1. ZrTiPt2Si2 (No. 31), (100) face, t_film = 5.8 Å: r²SCAN mean nearest-neighbor separation 2.490 angstrom, z_max − z_min of the slab's atomic positions 4.144 angstrom, shortest interatomic distance 2.317 angstrom
2. r-BN (R3m), sheet, 2 layers: rVV10 (remark: doubtful) ionisation energy 5.90 eV
3. TiTaRu2 (No. 123), (110) face, t_film = 6.5 Å: GGA-PBEsol surface energy 2.59 J/m²
4. Sc4InN5 (No. 139): GGA-PBE K_0 189 GPa
5. Si9C (No. 44), (100) face, t_film = 3.7 Å: GGA-PBEsol electron affinity χ 4.46 eV
6. CdSe, (10-10) thin film, thickness ~11 Å, Te replacing the outermost Se atoms: GGA-PBE ionisation energy 5.03 eV
7. GaAl3PSb2As (No. 6): PBE0 (remark: doubtful: the k-points may have missed a band edge, or a crossing of bands) calculated energy band gap 2.23 eV
8. chalcopyrite CuAlS2, substitutional Si on the Al site (SiAl), 1 out of 8: AM05+U (remark: doubtful) total spin magnetic moment of the cell 0.003 Bohr magnetons, largest local magnetic moment (spin contribution) 0.000 Bohr magnetons
9. TiMoCo (No. 46), (010) face, t_film = 11.7 Å: RPBE vacuum work function 3.52 eV
10. Ga4B2Sb5P (No. 1): HSEsol calculated energy band gap 0.56 eV
11. CuAlPBr (R3m): LDA (remark: doubtful: it includes the strain energy of another functional's geometry) E_f -0.19 eV atom⁻¹
12. AlGa2B3N3P3 (No. 157): revPBE E_f -0.42 eV atom⁻¹
13. PtSb, (10-10) thin film, thickness ≈ 11 Å: GGA-PBE vacuum work function 4.48 eV
14. Co2CSe (Pmn21), (100) surface, 8.3 Å film: AM05 electronic density of states near the Fermi level (within about 0.2 eV) 0.551 states/eV per atom
15. TlInBi2 (Pmma): SevenNet-0 (machine-learned potential) average volume per atom 32.1 Å³/atom
16. Sb2Se2Te (No. 160), isolated sheet, 2 layers thick: PBE+D3(BJ) (remark: doubtful) ionisation energy 5.39 eV